Simulation summary

We ran HSE06 on a Ga dangling bond (backed by three N) with Si in place of the Ga near the interface of Si3N4 on the polar faces of GaN (0.6 Å into the GaN from interface 1, the Ga face, (0001), of GaN against Si3N4) (remark: one site in one model; the defect moves or rebonds away from this site; a nearby site is lower; its depth differs with its charge; a hybrid's energy for a metal is a doubtful reference; not checked against measurements) and found that its passivation reaction energy (negative if exothermic) exchanging atoms with Si and α-Ga (Fermi level at mid-gap of GaN) is -0.55 eV.
When a Ga dangling bond (backed by three N) with Si in place of the Ga near the interface of Al2SiO5 on GaN(0001) (Ga-face GaN(0001)/Al2SiO5, interface no. 1, 0.8 Å on the GaN side) is calculated with r²SCAN (remark: one site in one model; not checked against measurements), the passivation reaction energy (negative if exothermic) exchanging atoms with Si and α-Ga (Fermi level at mid-gap of GaN) is 0.00 eV.